{"compound": "Hf2SnSiO8", "space_group": "I-4m2", "method": "r2SCAN", "remark": "without LO-TO splitting", "highest zone-center phonon [cm⁻¹]": 953}
{"compound": "intermetallic HfZrTi2Cr8", "space_group": "P3m1", "system": "using the HfZrTi2W8 cell parameters", "method": "PBE", "remark": "doubtful", "mean distance to the nearest neighbour [Å]": 2.759, "mean distance from the Cr site to its first shell of neighbours [Å]": 2.870}
{"compound": "tin lead hafnium oxide SnPbHf2O6", "space_group": "Amm2", "system": "biaxially strained by +1% in the (010) plane", "method": "r2SCAN", "electron effective mass [electron masses]": 0.36}
{"compound": "intermetallic Mo3Ag", "space_group": "P2/m", "method": "WC", "density of states within about 0.2 eV of the Fermi level [states/eV per atom]": 0.811, "mean Fermi velocity [10⁵ m/s]": 3.790}
{"compound": "cobalt nickel silicide CoNi3Si4", "space_group": "R3", "method": "MS2", "density of states within about 0.2 eV of the Fermi level [states/eV per atom]": 0.280}
{"compound": "Mg3Sb2P4", "space_group": "P-43m", "method": "PBEsol", "lowest optical phonon at the zone centre (negative if imaginary) [cm⁻¹]": 92.10}
{"compound": "tantalum niobium nitride TaNb2N3", "space_group": "P-3m1", "system": "at a pressure of 10 GPa", "method": "PBE", "volume [Å³ per atom]": 10.5}
{"compound": "GeSiO4", "space_group": "I-4", "system": "biaxially strained by -1.5% in the (110) plane", "method": "LDA", "theoretical band gap [eV]": 4.32}